Compound  Space group  Case  Method  Result
Cu3Co2Ni3  P-4m2, No. 115  -  EAM (force field)  bulk modulus 159 GPa
AlNiZn  Imma, No. 74  at 3 GPa  GGA-PBEsol  volume 13 Å³ per atom
IrPt2NiSi4  Pm, No. 6  -  r²SCAN  density of states within about 0.2 eV of the Fermi level 0.241 states/eV per atom
InBAs2  R3m  -  PET-MAD-S 1.6 (machine-learned potential)  volume 20 Å³ per atom